Crystal	Space group	System	Functional	Remark	Result
Nb2Te3 (010) surface	#11	7.2 Å thick film	PBEsol	-	surface energy 0.87 J m-2
CaSnO3	Pnma	Fe substituting for Sn, 1 in 8	HSE06	-	calculated occupied-unoccupied gap 1.383 eV; net magnetic moment of the simulation cell (spin only) 4 Bohr magnetons; largest local magnetic moment (spin contribution) 3.524 Bohr magnetons
Zr4V3Fe3W2	#166	-	MACE-MPA-0 (machine-learned potential)	-	ΔHf -0.09 eV per atom
1T-NbS2	#164	-	LDA	-	DOS near EF (about ±0.4 eV) 0.534 states/eV per atom
MgPtCuIn (110) surface	#216	11.2 Å thick film	PBEsol	-	surface energy 1.08 J m-2
ordered Hf0.25Zr0.75Se2	#166	2D sheet, 2-layer stack	HISS+SOC	-	electron affinity 5.11 eV
TiCuB (001) surface	#63	7.5 Å thick film	LDA	-	DOS near EF (about ±0.2 eV) 0.543 states/eV per atom
YSc5N6	#123	-	AM05	-	calculated occupied-unoccupied gap 0.031 eV
Rh4Ni3Ge	I4/mmm	(100) surface, 9.5 Å film	vdW-DF-C09	-	WF 4.97 eV
Ti2Al (001) surface	#62	12.6 Å thick film	PET-OMat-S (machine-learned potential)	-	surface energy 1.85 J m-2
SrLa2	I4/mmm	(110) surface, 7.9 Å film	r2SCAN+SOC	-	surface energy 0.58 J m-2
Sr4Al2InPbBi8	#25	-	r2SCAN	-	mean separation ⟨d⟩ between lead and its 12 closest neighbors 3.570 Å
Cs2RbNbOF5 (100) surface	#107	9.9 Å thick film	AM05	doubtful: the average over energy may be far from the value at the Fermi level itself, and can even change the other way	DOS near EF (about ±0.2 eV) 0.529 states/eV per atom
Zr3Sb4	I4/mmm	Hf substituting for Zr (14-fold site), 1 in 15	PET-OMat-S (machine-learned potential)	-	substitutional energy 0.51 eV
Ge3AsP2	#12	2D sheet, 1 monolayer	LDA	-	direction-averaged hole mass mh (harmonic mean) 1.175 m_0
TiNiSnS3	#11	2D sheet, 2-layer stack	HSE06	doubtful	WF 3.92 eV
Y5BSe4	#87	-	PBEsol	-	DOS near EF (about ±0.4 eV) 0.328 states/eV per atom
Mg2Cu	#70	neutral Cu on the Mg site (site 2 of 2), supercell size: 36 atoms	r2SCAN	-	mean radial displacement of the defect's first coordination shell (positive outward) -0.053 Å; max. displacement of host atoms 0.206 Å
La3Cu (110) surface	#123	7.7 Å thick film	LDA	-	WF 3.03 eV
CdHg2S3 (010) surface	#9	12.4 Å thick film	PBEsol	-	calculated lowest direct bandgap 0.686 eV
Rb2NaHgF6 (100) surface	#87	6.1 Å thick film	PBEsol	-	DOS near EF (about ±0.2 eV) 1.093 states/eV per atom
Cs2TaBrCl3I2	Fmm2	-	PBEsol	-	mean atomic volume 34.6 Å^3/atom
Ti2WCo	P4/mmm	neutral Ti vacancy, 32-atom cell	r2SCAN	doubtful	net magnetic moment of the simulation cell (spin only) 3.128 Bohr magnetons
VZnGa2 (100) surface	#119	3.6 Å thick film	PBEsol	doubtful: the cells may be in different spin or electronic states, so their differences needn't come from the stated change	surface energy 1.87 J m-2
Na2ScO6I (11-20) surface	#148	11.0 Å thick film	r2SCAN+D3(BJ)	-	ionization potential (IP) 6.52 eV
TiAg5	P4/mmm	-	HSE06	-	DOS near EF (about ±0.4 eV) 0.523 states/eV per atom
zircon-type ScVO4	I41/amd	Ir substituting for Sc, 1 in 6	r2SCAN	-	lattice parameter a 6.735 Å; c 6.160 Å; ⟨d⟩ from the doped site to its 8 NNs 2.318 Å; ΔV_atom/V_atom -0.698 %
Ir5Pt	#65	-	MS0	-	calculated electronic band gap 0.00 eV
K2AuAgO4 (010) surface	#38	10.7 Å thick film	HSEsol	doubtful: it includes the strain energy of another functional's geometry	surface energy 0.21 J m-2
PtPdSi	#62	-	r2SCAN+rVV10	-	DOS near EF (about ±0.4 eV) 0.178 states/eV per atom
CaIrPtSi2	#129	neutral Pt on the Ir site, supercell size: 30 atoms, reference: pure elements	HSE06	doubtful: it includes the strain energy of another functional's geometry	ΔEf 0.00 eV
SrMg2O3 (100) surface	#71	8.3 Å thick film	PBEsol	-	ionization potential (IP) 4.17 eV